Compound, Symmetry, Theory, Remark, Energy relative to the composition-weighted average of H₅As₃O₁₀ and H₅P₃O₁₀ in their P1̄ forms [meV per atom]
triclinic H₅AsP₂O₁₀, P1̄, r2SCAN, doubtful: it includes the strain energy of another functional's geometry, -56.14